First-principles data

S in the Ag matrix (T = 550 K) by r2SCAN => ΔG_seg (bulk → GB) -0.496 eV, grain boundary segregation energy for the lowest-energy site -0.754 eV, lattice volume expansion per solute atom 1.37 Å^3
I in Cu at 550 K by r2SCAN => ΔG_seg (bulk → GB) -1.29 eV, grain boundary segregation energy for the lowest-energy site -1.49 eV, lattice volume expansion per solute atom 16.4 Å^3
Sr in Cu at 450 K by r2SCAN => ΔG_seg (bulk → GB) -1.96 eV, grain boundary segregation energy for the lowest-energy site -2.33 eV, lattice volume expansion per solute atom 20.6 Å^3
Os in the Cu matrix (T = 500 K) by r2SCAN => ΔG_seg (bulk → GB) -0.167 eV, grain boundary segregation energy for the lowest-energy site -0.255 eV, lattice volume expansion per solute atom 3.76 Å^3
Be in the Pt matrix (T = 800 K) by r2SCAN => ΔG_seg (bulk → GB) -0.081 eV, grain boundary segregation energy for the lowest-energy site -0.860 eV, lattice volume expansion per solute atom -4.96 Å^3
H in the Cu matrix (T = 600 K) by r2SCAN => ΔG_seg (bulk → GB) -0.212 eV, grain boundary segregation energy for the lowest-energy site -0.298 eV, lattice volume expansion per solute atom 2.89 Å^3
Mg in the Pt matrix (T = 500 K) by r2SCAN => ΔG_seg (bulk → GB) 0.024 eV, grain boundary segregation energy for the lowest-energy site -0.188 eV, lattice volume expansion per solute atom -0.526 Å^3
O in Al at 500 K by r2SCAN => ΔG_seg (bulk → GB) -0.231 eV, grain boundary segregation energy for the lowest-energy site -0.207 eV, lattice volume expansion per solute atom 9.61 Å^3
Hg in the Ag matrix (T = 550 K) by r2SCAN => ΔG_seg (bulk → GB) -0.143 eV, grain boundary segregation energy for the lowest-energy site -0.223 eV, lattice volume expansion per solute atom 4.00 Å^3
Nb in the Cu matrix (T = 750 K) by r2SCAN => ΔG_seg (bulk → GB) -0.681 eV, grain boundary segregation energy for the lowest-energy site -0.826 eV, lattice volume expansion per solute atom 8.15 Å^3
P in the Al matrix (T = 400 K) by r2SCAN => ΔG_seg (bulk → GB) -0.613 eV, grain boundary segregation energy for the lowest-energy site -0.778 eV, lattice volume expansion per solute atom -1.71 Å^3
Ge in Cu at 400 K by r2SCAN => ΔG_seg (bulk → GB) -0.411 eV, grain boundary segregation energy for the lowest-energy site -0.565 eV, lattice volume expansion per solute atom 3.68 Å^3
B in the Cu matrix (T = 450 K) by r2SCAN => ΔG_seg (bulk → GB) -1.50 eV, grain boundary segregation energy for the lowest-energy site -1.69 eV, lattice volume expansion per solute atom 10.3 Å^3
Ca in the Al matrix (T = 600 K) by r2SCAN => ΔG_seg (bulk → GB) -1.13 eV, grain boundary segregation energy for the lowest-energy site -1.44 eV, lattice volume expansion per solute atom 17.4 Å^3
Ga in the Al matrix (T = 650 K) by r2SCAN => ΔG_seg (bulk → GB) -0.240 eV, grain boundary segregation energy for the lowest-energy site -0.300 eV, lattice volume expansion per solute atom 0.991 Å^3
Al in the Ag matrix (T = 900 K) by r2SCAN => ΔG_seg (bulk → GB) -0.172 eV, grain boundary segregation energy for the lowest-energy site -0.236 eV, lattice volume expansion per solute atom -2.46 Å^3